Calculated properties

- TaAgAu (P4/nmm), (100) surface, ending in TaAgAu over TaAgAu: DFT (r2SCAN) γ_surf 1.71 J/m^2